{"formula": "the aqueous oxidation of the Si-Si bond of SiH2-Si on an edge of a ten-atom cage cut from silicon and capped with H, as on a (100) face (a cluster model of silicon) by H2O2 with F⁻", "case": "3 further explicit waters, etchant at 1 mol/L, its parts already together, multistep oxidation", "xc": "ωB97M-V/C-PCM//B3LYP-D4", "remark": "this method missed its lab check", "Gibbs energy barrier at 25 °C (largest rise from the reactants or any minimum reached first) [kJ/mol]": 93.4, "log10 of the Eyring rate per bond in s⁻¹ (25 °C, 1 mol/L of preassociated etchant)": -3.6}